PBEsol on HSE06 geometries run on monoclinic ZrO2 (P21/c), Cl on O's site next to interstitial H, charge -1, spin 1/2, on the O site with 3 Zr at a mean 2.09 Å, about C1 symmetry, nucleus: Cl with 1 H at 2.42 Å, 4 Zr at 2.44 to 2.85 Å and 3 O at 2.55 to 2.77 Å, part of the defect, 2.47 Å from the atom with the most spin finished: CQ(³⁵Cl) = 12.2 MHz, atomic spin population (Voronoi partitioning) = 0.019 electrons
PBEsol on HSE06 geometries run on α-Al2O3 (R-3c), Cl on O's site next to Zn on Al's site, charge +1, spin 1/2, about C1 symmetry, nucleus: Cl with 3 Al at 2.14 to 2.25 Å and 1 Zn at 2.41 Å, part of the defect, 2.7 Å from the atom with the most spin (remark: the sign means little, as η is near 1) finished: CQ(³⁵Cl) = 11.9 MHz